Computed values

- Be₆BO₆N (#160): r²SCAN atomic volume 7 Å3/atom
- LaMoGa (Pmmn): r²SCAN atomic volume 24 Å3/atom